Task: estimate the TASK result for an O vacancy near the interface of amorphous ZrO2 on amorphous SiO2 (1.3 Å into the amorphous ZrO2 from interface 2, at a site bonded to 3 Zr) (remark: one site in one model; shallow levels aren't counted; the defect moves or rebonds away from this site; a nearby site is lower; a lower state of another sort isn't counted; a lower structure may be missing).
Answer: lowest-formation-energy charge state with the Fermi level at the valence band edge of amorphous ZrO$_{2}$ 2 e and charge state of lowest formation energy at the conduction band minimum of amorphous ZrO$_{2}$ 0.00 e